DFT results

According to DFT-r2SCAN, an O atom (neighbours Ga at 1.87 Å (which has 4 O), In at 2.16 Å (5 O), In at 2.21 Å (5 O), In at 2.36 Å (5 O); 2.32 Å from the defect) at interstitial H (charge -1; as H on metal; nearest metals In at 2.1 Å, In at 2.1 Å, Zn at 2.7 Å, Ga at 2.7 Å and In at 2.7 Å) in InGaZnO₄ in the amorphous phase (remark: such values missed their lab check; a learned potential made the glass; usually not the lowest form at this charge) has a ¹⁷O quadrupolar coupling constant C_Q of 2.01 MHz and an electric field gradient asymmetry parameter of 0.44. According to LAK on r²SCAN geometries, an O atom (bonded to 1 In, 2 Ga and 1 Zn; 3.82 Å from the defect) at an O vacancy holding one H (charge +1; as H on metal; the missing O was bonded to 1 In, 1 Ga and 1 Zn; nearest metals Ga at 1.7 Å, Zn at 1.9 Å, In at 2.9 Å, Zn at 3.5 Å and Ga at 3.5 Å) in non-crystalline In–Ga–Zn oxide with [In]:[Ga]:[Zn] = 1:2:1 (remark: such values missed their lab check; a learned potential made the glass; includes a lasting rearrangement of the glass) has a ¹⁷O quadrupolar coupling constant C_Q of 4.24 MHz. At the r²SCAN with semicore states level, an O atom (bonded to 2 In, 1 Ga and 1 Zn at 1.85 to 2.47 Å) in non-crystalline In–Ga–Zn oxide with [In]:[Ga]:[Zn] = 1:3:2 (pristine, quenched model 3) (remark: such values missed their lab check; a learned potential made the glass) shows a ¹⁷O quadrupolar coupling constant C_Q of 4.71 MHz. At the DFT-r2SCAN level, an O atom (bonded to 4 Zn; 3.34 Å from the defect) (the lower in coupling of 2 such) at an O vacancy (charge 0; the missing O was bonded to 1 In and 3 Zn; nearest metals Zn at 1.7 Å, Zn at 1.8 Å, In at 2.0 Å, Zn at 2.4 Å and In at 3.3 Å) in amorphous In-Zn oxide (In:Zn = 1:3) (remark: such values missed their lab check; a learned potential made the glass; the sign means little, as η is near 1) shows a ¹⁷O quadrupolar coupling constant C_Q of 1.15 MHz and an electric field gradient asymmetry parameter of 0.92.